Computed values

Task: estimate the CCSD(T)//ωB97X-D3(BJ) result for the gas-phase dissociative electron attachment e⁻ + Rh(NMe2)2 → Rh(NMe2)⁻ + NMe2 (remark: not checked against measurements).
Answer: thermochemical threshold at 0 K 2.16 eV

Q: What does ωB97M-V//ωB97X-D3(BJ) give for the gas-phase dissociative ionization e⁻ + Fe(CO)4(PMe3) → Fe(CO)4 + PMe3⁺ + 2 e⁻ (remark: not checked against measurements; the double hybrid and the other functionals disagree; a ground state's spin is unsure)?
A: The thermochemical threshold at 0 K is 9.65 eV.

Task: estimate the r2SCAN-D4//ωB97X-D3(BJ) result for the gas-phase dissociative ionization e⁻ + W(CO)4(py) → W(CO)4 + pyridine⁺ + 2 e⁻ (py: pyridine) (remark: not checked against measurements).
Answer: thermochemical threshold at 0 K 10.63 eV

Task: estimate the ωB97M-V//ωB97X-D3(BJ) result for the gas-phase dissociative ionization e⁻ + Hf(NMe2)2(OEt) → Hf(NMe2)(OEt) + NMe2⁺ (rearranged) + 2 e⁻ (remark: not checked against measurements).
Answer: thermochemical threshold at 0 K 9.38 eV

Task: estimate the PBE0-D3(BJ)//ωB97X-D3(BJ) result for the gas-phase dissociative electron attachment e⁻ + MgCpPh → MgPh + Cp⁻ (remark: not checked against measurements).
Answer: thermochemical threshold at 0 K 1.73 eV

Q: What does CCSD(T)//ωB97X-D3(BJ) give for the gas-phase dissociative ionization e⁻ + LaPhCl2 → LaCl2 + Ph⁺ + 2 e⁻ (remark: not checked against measurements)?
A: The thermochemical threshold at 0 K is 11.68 eV.

Q: What does B2GP-PLYP-D3(BJ)//ωB97X-D3(BJ) give for the gas-phase dissociative ionization of the ScCl₃–tetrahydrofuran complex to the THF radical cation, neutral ScCl₃ and 2 electrons (thf: tetrahydrofuran) (remark: not checked against measurements)?
A: The thermochemical threshold at 0 K is 11.11 eV.

Q: What does CCSD(T)//ωB97X-D3(BJ) give for the gas-phase dissociative ionization e⁻ + Sn(allyl)Cl3 → SnCl3⁺ + allyl + 2 e⁻ (remark: not checked against measurements)?
A: The thermochemical threshold at 0 K is 10.98 eV.

Q: What does ωB97M-V//ωB97X-D3(BJ) give for the gas-phase dissociative ionization e⁻ + Zr(NHMe)(NMe2)3 → Zr(NHMe)(NMe2)2 + NMe2⁺ (rearranged) + 2 e⁻ (remark: not checked against measurements)?
A: The thermochemical threshold at 0 K is 9.51 eV.

Q: What does CCSD(T)//ωB97X-D3(BJ) give for the gas-phase dissociative ionization e⁻ + AlMe2(CH2SiMe3) → AlMe(CH2SiMe3)⁺ (rearranged) + CH3 + 2 e⁻ (remark: not checked against measurements)?
A: The thermochemical threshold at 0 K is 9.27 eV.

Task: estimate the CCSD(T)//ωB97X-D3(BJ) result for the reaction WClBr₄(g) + e⁻ → WBr₄(g) + Cl⁻(g) (remark: not checked against measurements; some of this molecule's thresholds have a large triples correction).
Answer: thermochemical threshold at 0 K -0.89 eV

Q: What does PBE0-D3(BJ)//ωB97X-D3(BJ) give for the gas-phase ion-pair formation e⁻ + NiCl2(tmeda) → NiCl2⁻ + tmeda⁺ + e⁻ (tmeda: tetramethylethylenediamine) (remark: not checked against measurements)?
A: The thermochemical threshold at 0 K is 6.30 eV.

Task: estimate the B2GP-PLYP-D3(BJ)//ωB97X-D3(BJ) result for the gas-phase dissociative ionization e⁻ + TeH(NEt2) → TeH + NEt2⁺ (rearranged) + 2 e⁻ (remark: not checked against measurements).
Answer: thermochemical threshold at 0 K 6.71 eV

Task: estimate the PBE0-D3(BJ)//ωB97X-D3(BJ) result for the gas-phase dissociative electron attachment e⁻ + ScH(OiPr)2 → ScH(OiPr)⁻ + OiPr (remark: not checked against measurements).
Answer: thermochemical threshold at 0 K 4.28 eV

Task: estimate the ωB97M-V//ωB97X-D3(BJ) result for the gas-phase dissociative electron attachment e⁻ + Mn(EtCp)(OH) → Mn(OH) + EtCp⁻ (remark: not checked against measurements).
Answer: thermochemical threshold at 0 K 1.61 eV

Task: estimate the PBE0-D3(BJ)//ωB97X-D3(BJ) result for the gas-phase dissociative electron attachment e⁻ + IrCp(NCMe) → Ir(NCMe) + Cp⁻ (NCMe: acetonitrile) (remark: not checked against measurements).
Answer: thermochemical threshold at 0 K 3.01 eV